Within DD-r²SCAN, substitutional carbon on the oxygen site (C_O) in monoclinic zirconia (P21/c) (on O bonded to 3 Zr at 2.09 Å on average, magnetization 2 μB per cell at charge +2 and 1 μB per cell at charge +1, not the lowest-energy form at charge +1) (remark: one charge is never the lowest (negative U); the spin is unsure; the host also self-traps holes; such values missed their lab check) is found to have a vertical emission energy if radiative (hole capture at charge +1) of 2.34 eV and a vertical photoionization energy (hole release from charge +2) of 4.49 eV.

W on Hf's site next to a vacancy of Hf in monoclinic HfO2 (P21/c) (net spin 1 μB at charge +1 and 0 μB at charge 0, in a metastable form at charge 0) was studied in DD-r²SCAN (remark: one charge is never the lowest (negative U); the host also self-traps holes; such values missed their lab check), where its vertical emission energy if radiative (hole capture at charge 0) equals 0.60 eV and its vertical photoionization energy (hole release from charge +1) equals 3.91 eV.